DFT results

Within r²SCAN ΔSCF on r²SCAN+rVV10 geometries, a surface Ga atom (bonded to 4 O, and to N of the adsorbate; 1.7 Å below the adsorbate-free surface's top heavy atom) beside intact adsorbed ZrCp(NMe2)3 on clean amorphous InGaZnO4 surface (adsorbate coverage of 0.86 per nm²) (remark: its lab check passed, but had no case like this; one small patch, and a learned potential made the glass; at best metastable, as a reacted form is lower) is found to have a Ga 2p3/2 BE shift from the substrate signal of -0.22 eV, an initial-state Ga 2p3/2 chemical shift referenced to the substrate signal of -0.24 eV and a final-state (screening) contribution to the Ga 2p3/2 binding energy shift from the substrate line of 0.02 eV.